compound, space group, case, functional, result
Cs2FeAuCl6, I4/mmm, -, r2SCAN+U+rVV10, largest atomic moment 3.91 μB; magnetisation 0.00 T; lead of parallel spins over the best other order -117 meV per magnetic atom
TaAs, "P-6m2, hexagonal", start: r²SCAN, "G0W0's levels and their symmetry (from r2SCAN, with HSE06's spin-orbit coupling)", margin of the class by G0W0 0.61 eV